Calculated properties

Crystal  Symmetry  System  Functional  Remark  Energy relative to the I4/mmm structure [meV/atom]
orthorhombic tantalum(V) oxide  Pmmn  -  DFT-PBEsol  doubtful: it includes the strain energy of another functional's geometry  -148.9
tetragonal CuRbO  I4/mmm  starting from the I4/m structure  SCAN  doubtful: it includes the strain energy of another functional's geometry  -0.01